## trigonal Ni<sub>2</sub>AlSi<sub>2</sub> (P-3m1)
HSE06 results
theoretical band gap: 0.0 eV

## cubic LiPd<sub>2</sub> (Fd-3m)
LDA results
near-Fermi-level density of states (DOS, window half-width ≈ 0.4 eV): 0.472 states/eV per atom

## monoclinic Ag<sub>2</sub>ScAlO<sub>4</sub> (P2/m), m/n superlattice, m = 3, n = 3
LDA results
remark: doubtful: it includes the strain energy of another functional's geometry
enthalpy of formation: -2.4 eV per atom

## monoclinic Cu<sub>4</sub>TiGeSe<sub>3</sub>S<sub>3</sub> (Cm), m/n superlattice, m = 1, n = 1
r²SCAN results
density: 4.926 g/cc
mean nearest-neighbour distance: 2.292 Å
lattice constant a: 6.719 Å
lattice constant b: 11.36 Å
lattice parameter c: 6.592 Å
conventional unit-cell parameter β: 108.4 °